Task: estimate the DFT-HSE06 result for the copper-vacancy pair (CuZn–VZn) in ZnO (charge -1, spin 1, about Cs symmetry, nucleus: Zn with 4 O at 1.94 to 1.99 Å, 3.21 Å from the atom with the most spin, mean of 2 alike) (remark: the isotropic part lacks core polarization).
Answer: ⁶⁷Zn A-tensor principal value closest to zero -4.33 MHz, principal component of A(⁶⁷Zn) with the second-largest absolute value -5.34 MHz and ⁶⁷Zn HFC tensor eigenvalue of greatest magnitude -6.51 MHz

Q: What does DFT-HSE06 give for a sulfur-for-oxygen substitution (SO) in InGaZnO4 (P2/m, no. 10) (Ga and Zn ordered in rows, charge +3, spin 1/2, on the O site with 3 In and 1 Zn at a mean 2.12 Å, about C1 symmetry, nucleus: Zn with 3 O at 1.85 to 1.99 Å and 1 S at 2.37 Å, 2.37 Å from the atom with the most spin) (remark: this charge is never the stable one; the isotropic part lacks core polarization)?
A: The ⁶⁷Zn A-tensor principal value closest to zero is 3.14 MHz, the principal component of A(⁶⁷Zn) with the second-largest absolute value is -4.41 MHz and the ⁶⁷Zn HFC tensor eigenvalue of greatest magnitude is -7.86 MHz.